First-principles data

Calculations on the recoil ejection of Cl from the surface of germanium (100) (clean p(2×2) asymmetric-dimer starting surface, HCl uptake 1.6 nm⁻²) (kick along the outward normal to the Cl atom, which has 1 Cl-Ge bond to the surface and is outermost, 1.28 nm² cell at 0 K) with r2SCAN meta-GGA yield a length of its Cl-Ge bond to the surface (before the kick) of 2.19 Å and a Bader charge of the kicked Cl (before the kick) of -0.54 e.